Simulation summary

formula & method & spin moment of Mn [μB] & experiment \\
\hline
AlB2-type manganese diboride & DFT-r2SCAN & 2.90 & ordered moment 2.6 μB (for Mn, 77 K) \\